Calculated properties

Compound	Symmetry	Method	Result
MoCr2Ni9	P4/mmm	r2SCAN	magnetic moment at the Mo site 0.27 μ_B; magnetic moment at the Cr site 2.78 μ_B
Ba6Sr7	R-3m, #166	r2SCAN	enthalpy of formation 0.01 eV atom⁻¹